- Cd$_3$ZnSTe$_3$ (P3m1, no. 156): DFT-PBEsol (remark: doubtful: the gap is so narrow that the bands may be inverted) mean electron mass 0.06 electron masses
- ScZn$_3$InO$_6$ (R3m, no. 160): DFT-PBEsol bulk modulus 148 GPa
- CsRb$_2$Na$_3$P$_2$ (R$\bar{3}$m, no. 166): DFT-HSE06 calculated band gap 0.8 eV
- GdSH (P6$_3$/mmc, no. 194): DFT-PBEsol calculated band gap 0.8 eV
- Ti$_2$InAl (I$\bar{4}$m2, no. 119): mBEEF energy of formation -0.3 eV per atom
- Ti$_2$S$_3$Te (P3m1, no. 156): HSE06+D3(BJ) volume 19 Å³ per atom
- AgNCO (Cmcm, no. 63): HSE06+D3 (remark: doubtful: it relaxed to a cell whose proportions differ from the given one's by over 8%) calculated smallest direct gap 3.762 eV
- 3R-MoS$_2$, at 4 GPa: HSE06+D3(BJ) calculated band gap 1.0 eV